compound  space group  functional  result
MgPSeS2  C2/m  r²SCAN+rVV10  average second-order on-site IFC of Mg atoms 80 N/m; average second-order on-site IFC of P atoms 364 N/m; average second-order on-site IFC of Se atoms 136 N/m; average second-order on-site IFC of S atoms 153 N/m
Ta2Si  I4/mcm  DFT (r2SCAN)  one-dimensional r.m.s. amplitude of vibration of tantalum atoms at 298 K 0.054 Å; one-dimensional r.m.s. amplitude of vibration of silicon atoms at 298 K 0.057 Å